Calculated properties

Calculations on xenotime TbPO4 with DFT (r2SCAN) yield a ρ of 5.82 g/cm³ and an energy relative to competing phases of -200 meV atom⁻¹.